{"formula": "SrB2C2", "sg": "No. 140", "case": "300 K", "xc": "r2SCAN meta-GGA", "median group velocity of heat-carrying phonons along the direction of highest thermal conductivity [km s⁻¹]": 6.5, "median lifetime of phonons carrying heat along the best-conducting direction [ps]": 3.9}